DFT results

compound; symmetry; case; method; remark; conduction-band effective mass [m_e]
SnSi₅C₆; P3m1; -4.5% biaxial strain parallel to (0001), zero out-of-plane strain; GFN1-xTB (tight binding); -; 0.99
YScTa₂O₈; P2; -1.6% uniaxial deformation along [010]; PBE; doubtful; 3.05